Crystal  Space group  System  Theory  Remark  Photoluminescence linewidth at 300 K for recombination of a valence-band hole with the defect in charge state -1 [eV]
InAl7N8  Cm  interstitial Cl, an ordered alloy  hybrid DFT (HSE06)  a lower state may be missing; not converged with the cell's size; a charge may not be stable; this method missed its lab check on levels  0.63